DFT results

[r2SCAN+rVV10//rev-vdW-DF2] BNB* → BN* + B* on Ru(10-15) (remark: not checked against measurements): reaction energy with each species adsorbed separately = -0.22 eV
[r2SCAN-D4/SMD//B3LYP-D4 with 12 explicit outer waters] the aqueous equilibrium [Al(H2O)6]³⁺ + CH4N2O ⇌ [Al(CH4N2O)(H2O)5]³⁺ + H2O, ligand, in any protonation state: urea (remark: the same calculation in ωB97M-V/SMD missed its lab check; the method's mean absolute error on like measurements is 1.9 log units): decadic logarithm of the complexation constant at 25 °C = 0.6
[scalar-relativistic r2SCAN] Ca–Lu pair (neutral atoms, isolated), energetically lowest electronic state obtained: HOMO eigenvalue at an interatomic distance of 2.2 Å = -2.88 eV, HOMO eigenvalue at an interatomic distance of 2.4 Å = -3.05 eV, HOMO eigenvalue at an interatomic distance of 2.6 Å = -3.12 eV, HOMO eigenvalue at an interatomic distance of 2.8 Å = -3.19 eV
[RPBE//r2SCAN+rVV10] otherwise clean In0.25Ga0.75N(10-10), reaction CH3* + H* → CH4(g) (recombinative desorption) at two bonded surface atoms (Ga-CH3 and N-H), 1.39 nm² cell (remark: r2SCAN+rVV10 missed its lab check on barriers; one random arrangement of the alloy): activation energy E_a = 2.33 eV, reverse barrier from the adsorbed products = 1.14 eV